Computed values

Within r²SCAN-D4//ωB97X-D3(BJ), gaseous RuBr4⁺ (doublet, cation of: ruthenium tetrabromide) is found to have a quartet–doublet electronic energy gap (EQ − ED) of 0.18 eV. gaseous Fe(C4H6)(CO)2⁺ (doublet, cation of: (butadiene)dicarbonyliron) was studied in r²SCAN-D4//ωB97X-D3(BJ) (remark: a ground state's spin is unsure), where its quartet–doublet electronic energy gap (EQ − ED) equals 0.60 eV. gaseous RhMeF (name: fluoro(methyl)rhodium) was studied in PBE0-D3(BJ)//ωB97X-D3(BJ), where its quartet–doublet electronic energy gap (EQ − ED) equals 0.23 eV. gaseous RuH2(CO)⁺ (doublet, rearranged, cation of: carbonyldihydridoruthenium) was studied in B2GP-PLYP-D3(BJ)//ωB97X-D3(BJ) (remark: a ground state's spin is unsure), where its quartet–doublet electronic energy gap (EQ − ED) equals -0.01 eV. Within PBE0-D3(BJ)//ωB97X-D3(BJ), gaseous IrCl2Br2 (name: dibromodichloroiridium) (remark: a ground state's spin is unsure) is found to have a quartet–doublet electronic energy gap (EQ − ED) of -0.10 eV. gaseous Ru(Me-amd)(CO) (name: carbonyl(N,N'-dimethylacetamidinato)ruthenium) was studied in ωB97M-V//ωB97X-D3(BJ), where its quartet–doublet electronic energy gap (EQ − ED) equals 0.42 eV. Within r²SCAN-D4//ωB97X-D3(BJ), gaseous Fe(chd)(CO)2⁺ (doublet, cation of: dicarbonyl(1,3-cyclohexadiene)iron) is found to have a quartet–doublet electronic energy gap (EQ − ED) of 0.81 eV. Within PBE0-D3(BJ)//ωB97X-D3(BJ), gaseous Ir(O2CH)⁻ (doublet, rearranged, anion of: (formato)iridium) (remark: a ground state's spin is unsure) is found to have a quartet–doublet electronic energy gap (EQ − ED) of 0.00 eV. Within ωB97M-V//ωB97X-D3(BJ), gaseous IrI(CO)⁺ (doublet, cation of: carbonyliodoiridium) is found to have a quartet–doublet electronic energy gap (EQ − ED) of 0.41 eV. Within ωB97M-V//ωB97X-D3(BJ), gaseous FeCl2(CO)4⁺ (doublet, cation of: tetracarbonyldichloroiron) is found to have a quartet–doublet electronic energy gap (EQ − ED) of 0.27 eV and an electronic energy of the sextet relative to the doublet of 0.31 eV. Within B2GP-PLYP-D3(BJ)//ωB97X-D3(BJ), gaseous Mo(CO)2(PMe3)⁺ (doublet, cation of: dicarbonyl(trimethylphosphine)molybdenum) is found to have a quartet–doublet electronic energy gap (EQ − ED) of 0.59 eV. Within ωB97M-V//ωB97X-D3(BJ), gaseous Ti(OEt)2⁻ (doublet, anion of: diethoxotitanium) is found to have a quartet–doublet electronic energy gap (EQ − ED) of 0.69 eV.